formula	symmetry	case	method	volume [Å3/atom]
zirconium telluride Zr2Te5	C2/m, #12	-	r2SCAN+rVV10	32.3
Sn2O4Se	P21, #4	-	r2SCAN+rVV10	14.8
NbPTe3Se	P2	-	r2SCAN+rVV10	25.6
Sr5V6O18	Cmmm	no spin	r²SCAN	11.3